First-principles data

## wurtzite ZnO (P63mc), C on Zn's site, with the pure elements as reservoirs
HSE06 hybrid DFT results
remark: not checked against measurements
formation energy with Fermi level in mid gap: 2.02 eV
most stable charge with Fermi level in mid gap: 2 e
formation energy with Fermi level at valence band top (charge +2): -0.53 eV

## the gas-phase reaction YCp2(OiPr) → YCp2 + OiPr
r2SCAN-D4//PBE0-D3(BJ) results
remark: not checked against measurements
bond dissociation enthalpy at 298 K: 466.8 kJ/mol

## clean copper (100) surface, ordered monolayer of the alkyne C14H26 (R-C≡CH → RCC* + ½ H2, R = dodecyl), surface density 4.51 molecules per nm², 2 in each cell
rev-vdW-DF2 results
remark: this kind of calculation missed its lab check; such tilts were far too large
mean tilt of the tails from the surface normal: 38.5 degrees

## ScRhGe (Pnma), r2SCAN structure, axes b < a < c
r2SCAN+SOC + Boltzmann transport with a constant mean free path results
remark: not checked against measurements
transverse orbital magnetoresistance Δρ/ρ (averaged over three axes, with field times mean free path at 100 T nm): 0.96 %
transverse orbital magnetoresistance Δρ/ρ (averaged over three axes, with field times mean free path at 1000 T nm): 29 %
longitudinal orbital magnetoresistance Δρ/ρ (averaged over three axes, with field times mean free path at 100 T nm): 0.30 %
longitudinal orbital magnetoresistance Δρ/ρ (averaged over three axes, with field times mean free path at 1000 T nm): 8.3 %

## vanadium on Mo's site in free-standing monolayer MoS2 (2H) under 2% biaxial tension
dielectric-dependent range-separated hybrid r2SCAN results
remark: a charge is only barely stable; such values missed their lab check
transition level above valence band (+1/0): 0.01 eV
transition level below conduction band (+1/0): 2.23 eV
transition level relative to the vacuum level (+1/0): -6.50 eV

## wurtzite AlN (P63mc), Mg on Al's site next to interstitial H, in its lowest form at each charge
HSEsol results
remark: not checked against measurements
lowest principal value of the elastic dipole (positive if it expands the crystal) (charge 0): 6.7 eV
middle principal value of the elastic dipole (positive if it expands the crystal) (charge 0): 9.2 eV
highest principal value of the elastic dipole (positive if it expands the crystal) (charge 0): 10.7 eV

## the intermediate in the aqueous cleavage of the Si-O bond of Si(OSiH3)2(CH3)-OSiH3 (a cluster model of a low-k organosilicate) by OH⁻, 3 further explicit waters, etchant at 1 mol/L, associative path; at this point: adduct
ωB97M-V/SMD//B3LYP-D4 results
Si-O Wiberg bond order (bond to the leaving group): 0.48
intrinsic atomic orbital charge on the central Si: 1.76 e
intrinsic atomic orbital charge on the leaving O: -1.01 e

## gas-phase DEA channel Ru(OH)3 + e⁻ → Ru(OH)2 + OH⁻
ωB97M-V//ωB97X-D3(BJ) results
remark: not checked against measurements
thermochemical threshold energy at 0 K: 1.34 eV

## reaction 3 RhCl(PF3)2(g) + 11/2 SiH3CH3(g) → Rh3Si4(s) + 6 PF3(g) + 3/2 SiCl2(g) + 33/4 H2(g) + 11/2 CH3(g)
ωB97M-V with measured sublimation enthalpies and rev-vdW-DF2's formation energy of the solid results
remark: this method missed its lab check
reaction enthalpy at 298 K: 4.16 eV

## ordered Hf0.5Zr0.5O2 (No. 7), defect pair of the O self-interstitial and the O self-interstitial, polar orthorhombic phase, Hf and Zr in alternate (001) planes, charge -1, spin 1/2, about C1 symmetry, nucleus: O with 1 O at 1.43 Å, 2 Zr at 2.09 to 2.14 Å and 1 Hf at 2.69 Å, part of the defect, 3.09 Å from the atom with the most spin
HSE06 hybrid DFT results
remark: this charge is never the stable one
principal ¹⁷O hyperfine value (smallest in size): 0.41 MHz
principal ¹⁷O hyperfine value (middle in size): 0.52 MHz
principal ¹⁷O hyperfine value (largest in size): -0.56 MHz
core-polarization part of the isotropic ¹⁷O hyperfine coupling: 0.04 MHz

## amorphous hydrogenated silicon carbonitride (a-SiCN:H) containing 21 at.% hydrogen (Si46N32C26H28 model), one H2 molecule, at the minimum-energy site of one simulation cell, centre 2.16 Å from the closest atom of the guest-free glass, closest contact H···H = 2.15 Å
PBE0-D3(BJ) on r2SCAN+rVV10 geometries results
remark: not checked against measurements; the glass is a bond-switching model; for the intact gas, which may also react with the glass
solution energy (from the free gas, negative if bound): -0.20 eV

## the gas-phase dissociative ionization e⁻ + LaCl3(C2H4) → LaCl2(C2H4) + Cl⁺ + 2 e⁻
ωB97M-V//ωB97X-D3(BJ) results
remark: not checked against measurements
thermochemical threshold energy at 0 K: 17.81 eV

## ScSi (No. 63), 0.2 at% Sc above stoichiometry
RPBE + transition-state theory with r2SCAN vibrations results
remark: the same calculation in r2SCAN missed its lab check on diffusion in compounds; a lower path may exist
Arrhenius activation energy at 300 °C of the net-transport (not tracer) diffusivity of whole formula units (along c): 1.76 eV
log10 of the net-transport (not tracer) diffusivity of whole formula units in cm²/s at 100 °C (along c): -27.3
log10 of the net-transport (not tracer) diffusivity of whole formula units in cm²/s at 300 °C (along c): -19.0
log10 of the net-transport (not tracer) diffusivity of whole formula units in cm²/s at 400 °C (along c): -16.7

## SiH3(ads) on Ru(0001) with an initial acetylacetonate coverage of 2.5 per nm², 1.59 nm² cell, acac: acetylacetonate
RPBE//rev-vdW-DF2 results
remark: the same calculation in rev-vdW-DF2 missed its lab check on clean surfaces; the clean surface's cell may differ in width
change in adsorption energy from the clean surface (positive if weaker): 0.60 eV

## MoSi2 (No. 139), Pd substituting for Si
LAK + defect scattering theory results
remark: not checked against measurements; only the initial slope, as a whole at.% may add far less; may not be converged with the cell's size
residual resistivity in the dilute limit (averaged over directions): 284 μΩ cm per at.%

## MgHg2 (No. 139), geometry optimized at the r²SCAN level
r2SCAN + Boltzmann transport with a constant relaxation time results
remark: this method missed its lab check on Hall coefficients for a constant mean free path; a component's sign depends on the scattering that is assumed
ordinary weak-field Hall coefficient at 295 K (negative if electron-like) (field along a): -1.23 ×10⁻¹⁰ m³/C
ordinary weak-field Hall coefficient at 295 K (negative if electron-like) (field along c): -2.58 ×10⁻¹⁰ m³/C
ordinary weak-field Hall coefficient at 295 K (negative if electron-like) (averaged over directions): -1.68 ×10⁻¹⁰ m³/C